DFT results

Calculations on In₂Ga₂SnO₈ in C2/m with vdW-DF2 yield a calculated bandgap energy of 1.59 eV.
Calculations on TaRh3 in I4/mmm with vdW-DF-cx yield a calculated bandgap energy of 0.00 eV.
Calculations on Mg₂ZrCu in P4/mmm with HSE06 yield a calculated bandgap energy of 0.00 eV.
Calculations on BaAg₂ in Imma (on the lattice of BaZn2) with rVV10 yield a calculated bandgap energy of 0.00 eV.
With HSE06, we obtain for SrNa₂SiTe₄ in I222 (on the lattice of SrAg2SiTe4) a calculated bandgap energy of 1.62 eV.
With evGW0@PBEsol, we obtain for C₁₀H₄Cl₂N₂S in P1̄ (at 3 GPa) a calculated bandgap energy of 2.86 eV.
Calculations on HfCu₄Zn in F4̄3m (-0.5% uniaxial strain along [110]) with LDA yield a calculated bandgap energy of 0.00 eV.
With r2SCAN, we obtain for Ba2CdN2 in I4/mmm (+1% uniaxial strain along [110]) a calculated bandgap energy of 0.57 eV.
With LDA, we obtain for PbZnS₂ in R3̄m (at 1.5 GPa) a calculated bandgap energy of 0.00 eV.
Calculations on UPt₄B in P6/mmm (+0.5% biaxial strain in the (11-20) plane) with HSE06 yield a calculated bandgap energy of 0.00 eV.
With HSE06+D3(BJ), we obtain for SnTeSe in P3m1 a calculated bandgap energy of 0.00 eV.
With RS-DDH, we obtain for Cs₂AlGaC₄O₁₂ in P1̄ (+2% uniaxial strain along [100]) a calculated bandgap energy of 7.93 eV.